First-principles data

crystal & space group & system & theory & result \\
\hline
B$_7$NP$_6$ & I$\bar{4}$m2 & biaxially strained by +1.5% in the (001) plane & r2SCAN & lattice constant a 3.177 Å; lattice constant c 30.64 Å; density 2.959 g/cm³; mean distance to the nearest neighbour 1.920 Å; shortest distance from B to its first shell of neighbours 1.803 Å; longest distance from B to its first shell of neighbours 1.953 Å \\
ZrAs2O6F2 & P-3m1 & -2.4% uniaxial strain along [0001] & G0W0+BSE & binding energy of the lowest direct exciton 1.288 eV; energy of the lowest bright exciton 6.546 eV; refractive index at 589 nm with excitons 1.709 \\
titanium(II) telluride (TiTe) & P$\bar{6}$m2 & - & PBEsol & calculated band gap 0.00 eV \\
CoNiC2 & Pm & - & PBEsol+DMFT & calculated band gap 0.00 eV \\